Simulation summary

Formula; Symmetry; System; Method; Remark; Result
lanthanum carbide; -; film, in (110) orientation,, about 14 Å thick; DFT (PBEsol); -; density of states within about 0.2 eV of the Fermi level 0.316 states/eV per atom
CaPd2As2 (100) surface; No. 139; 4.4 Å film; DFT (PBE); doubtful; density of states within about 0.2 eV of the Fermi level 0.443 states/eV per atom
TiGeSi (001) surface; No. 15; 6.5 Å film; DFT (PBEsol); -; density of states within about 0.2 eV of the Fermi level 0.967 states/eV per atom
Cr2In (110) surface; No. 139; 6.4 Å film; r2SCAN meta-GGA; -; density of states within about 0.2 eV of the Fermi level 0.916 states/eV per atom
ZrSeTe; No. 156; -; PBE+D3(BJ); -; "density of states within about 0.2 eV of the Fermi level 0.260 states/eV per atom; mean Fermi velocity 4.251 10⁵ m/s"
Au3CuIn2 (110) surface; No. 99; 10.0 Å film; r2SCAN+D4; -; density of states within about 0.2 eV of the Fermi level 0.319 states/eV per atom
CaAl2Si2; -; film, in (11-20) orientation,, about 8 Å thick, with Y for the outermost Ca; optB88-vdW; -; density of states within about 0.2 eV of the Fermi level 0.501 states/eV per atom
CoNi3Si4 (001) surface; No. 11; 7.7 Å film; vdW-DF-cx; -; density of states within about 0.2 eV of the Fermi level 0.455 states/eV per atom
C49 TiSi2; Cmcm; (100) surface, 3.5 Å film; optB88-vdW; -; density of states within about 0.2 eV of the Fermi level 1.154 states/eV per atom
TiMo (100) surface; No. 65; 11.1 Å film; PBE+rVV10L; -; density of states within about 0.2 eV of the Fermi level 1.362 states/eV per atom
Ni3Sn; P63/mmc; (0001) surface, 8.4 Å film; DFT-LDA; doubtful; density of states within about 0.2 eV of the Fermi level 0.896 states/eV per atom
RbMnTe2; No. 119; -; DFT (PBEsol); -; "density of states within about 0.2 eV of the Fermi level 0.398 states/eV per atom; mean Fermi velocity 3.922 10⁵ m/s; spin polarisation near the Fermi level 100 %; largest spin moment on one atom 3.756 μB"